| Compound | Case | Theory | Result |
|---|---|---|---|
| gas-phase MoI$_4$···SiH$_2$Cl$_2$ adduct formed prior to ligand exchange to MoHI$_3$ and SiHCl$_2$I | triplet spin state | ωB97X-D3(BJ) | Si-I distance (bond that the reaction forms) 3.92 Å; Si-I Mayer bond order (bond that the reaction forms) 0.00 |
| the transition state of the gas-phase silylation SiH2I2 + SiHCl3 → SiH2ISiCl3 + HI | singlet path | ωB97X-D3(BJ) | Si-I distance (breaking bond) 2.88 Å; Si-I Mayer bond order (breaking bond) 0.54; H-Si distance (breaking bond) 1.73 Å; H-Si Mayer bond order (breaking bond) 0.35; Si-Si distance (forming bond) 2.67 Å; Si-Si Mayer bond order (forming bond) 0.44 |